Simulation summary

crystal	space group	method	result
Ni3Au3Te8	R-3m	r2SCAN+rVV10	total magnetic moment per atom 0.00 μB per atom
Cs2PdPu3O12	No. 148	r2SCAN+U	cell volume per atom 17.8 Å^3/atom
Mg2Pd6P	No. 71	DFT-r2SCAN	real part of the dielectric constant at a wavelength of 633 nm -6.2; ε″(633 nm) 12
Sr2CoGaO5	No. 36	r2SCAN+U	maximum integrated spin magnetization within an atomic sphere 2.80 μ_B; altermagnetic stabilisation energy, min E_other − min E_AM -0.9 meV per magnetic atom
C13H13FN2O3	No. 2	r2SCAN+rVV10	average Bader charge of C 0.43 e; average Bader charge of H 0.10 e; average Bader charge of O -1.18 e; average Bader charge of N -1.35 e; average Bader charge of F -0.69 e
Mg4Ru5P2	No. 55	DFT-r2SCAN	DOS at the Fermi level 0.49 per eV per atom
SnSb2Se5	No. 1	r2SCAN+rVV10	electron effective mass at 10° from the a axis 0.67 m_0; effective electron mass at 6° to the [011] direction 0.75 m_0; effective electron mass at 18° to the [01−1] direction 1.4 m_0
ZrVO4	No. 65	r2SCAN+U	absolute value of eQV_zz/h at the vanadium nucleus 7.23 MHz; highest-frequency V NQR line 1.52 MHz
La3Ta2N5Se2	No. 139	DFT-r2SCAN	effective mass of electrons 0.21 m_0
BaAu3Sn	No. 107	DFT-r2SCAN	shortest Au–Sn bond length 2.69 Å; shortest Ba–Au bond length 3.53 Å
Nb4As3	Cmcm	DFT-r2SCAN	average Bader charge of Nb 0.98 e; average Bader charge of As -1.31 e
Tl2Pb2US6	C2/m	r2SCAN+rVV10	shortest U–S bond length 2.57 Å; shortest Pb–S bond length 2.89 Å; shortest Tl–S bond length 3.08 Å
RbSb2	No. 12	r2SCAN+rVV10	effective mass of electrons 0.39 m_0
C32H32N2O4Zn	C2	r2SCAN+rVV10	energy above hull (E_hull) 184 meV per atom; E_coh 4.98 eV/atom; density 1.48 g cm⁻³
TiNbSe4	C2/m	r2SCAN+rVV10	ε_2 at 0.5 eV excluding the intraband (Drude) term 21; ε_2 at 0.75 eV excluding the intraband (Drude) term 12; ε_2 at 1 eV excluding the intraband (Drude) term 14; ε_2 at 1.25 eV excluding the intraband (Drude) term 14; ε_2 at 1.5 eV excluding the intraband (Drude) term 14; ε_2 at 2 eV excluding the intraband (Drude) term 6.6
NbPtCuZn	No. 216	DFT-r2SCAN	reflectivity (450 nm) 46 %; reflectivity (550 nm) 55 %; reflectivity (633 nm) 61 %; reflectivity (650 nm) 63 %
CuZn(OH)3Cl	No. 11	r2SCAN+rVV10	effective mass of electrons 10.00 m_0
Tl3PaSn2S6	C2/m	r2SCAN+rVV10	energy above hull (E_hull) 0.0 meV per atom; E_coh 4.17 eV/atom; density 6.59 g cm⁻³; formation enthalpy with spin-orbit coupling -0.860 eV/atom
TiFe6Ga6	No. 71	DFT-r2SCAN	ΔH_f -0.21 eV/atom
SnVSbO6	No. 102	r2SCAN+U	principal component of the electric field gradient at the antimony site 4.56 ×10²¹ V/m²; EFG asymmetry parameter η at the Sb site 0.60; absolute value of eQV_zz/h at the antimony nucleus 59.9 MHz; highest-frequency Sb NQR line 16.9 MHz
Ti4NbZn	No. 12	DFT-r2SCAN	principal component of the electric field gradient at the niobium site 2.96 ×10²¹ V/m²; EFG asymmetry parameter η at the Nb site 0.12; absolute value of eQV_zz/h at the niobium nucleus 22.9 MHz; highest-frequency Nb NQR line 3.81 MHz; principal component of the electric field gradient at the zinc site 1.31 ×10²¹ V/m²; EFG asymmetry parameter η at the Zn site 0.96
FeNi5	No. 12	DFT-r2SCAN	average Bader charge of Fe 0.43 e; average Bader charge of Ni -0.09 e
TiNiAl	No. 189	DFT-r2SCAN	real part of the dielectric constant at a wavelength of 633 nm -0.66; ε″(633 nm) 27
ZnPdRh2O6	Cmmm	DFT-r2SCAN	resistivity–mean free path product along the worst axis 40.1 ×10⁻¹⁶ Ω m²; transport spin polarization P_t -23 %